## the aqueous cleavage of the Si-O bond of Si(OH)3-OGe(OH)3 (a cluster model of SiGe's oxide) by F⁻, 3 further explicit waters, etchant at 1 mol/L, associative path
ωB97M-V/C-PCM//B3LYP-D4 results
remark: this method missed its lab check
maximum Gibbs energy rise from the reactants or any minimum to a later transition state at 25 °C: 48.5 kJ/mol
log₁₀(k_TST/s⁻¹) per bond (25 °C, [etchant] = 1 M): 4.3

## aqueous cleavage of the Si-O bond of Si(OH)-O at a bridgehead of the cage Si(OSiH2O)3SiH (a cluster model of SiO2) by F⁻, 3 additional explicit water molecules, 1 M etchant, associative mechanism
r²SCAN-D4/SMD//B3LYP-D4 results
remark: this method missed its lab check
maximum Gibbs energy rise from the reactants or any minimum to a later transition state at 25 °C: 47.4 kJ/mol
log₁₀(k_TST/s⁻¹) per bond (25 °C, [etchant] = 1 M): 4.5

## OH⁻-mediated Si–O bond scission in the SiO2 model cluster Si(OH)3-OSi(OH)3 in water, 6 additional explicit water molecules, 1 M etchant, associative mechanism
ωB97M-V/SMD//B3LYP-D4 results
remark: this method missed its lab check
maximum Gibbs energy rise from the reactants or any minimum to a later transition state at 25 °C: 58.3 kJ/mol
log₁₀(k_TST/s⁻¹) per bond (25 °C, [etchant] = 1 M): 2.6
log_10 of the per-bond second-order Eyring rate constant (M⁻¹ s⁻¹) at 25 °C in the dilute limit: 9.3

## hydrolytic P–O bond scission of PH(O)(OCH2CH3)-OCH2CH3 by H3O⁺ in aqueous acid, 1 M etchant, 3 more waters treated explicitly, direct channel with no intermediate adduct, distinct from the lowest-lying path found
r²SCAN-D4/SMD//B3LYP-D4 results
remark: this method missed its lab check; a structure keeps a stray imaginary mode; probably too high, as the hydronium must stay beside the bond
maximum Gibbs energy rise from the reactants or any minimum to a later transition state at 25 °C: 120.3 kJ/mol